1. tetragonal Ni2ScSi2 in I4/mmm: DFT-LDA volume 13.2 Å³/atom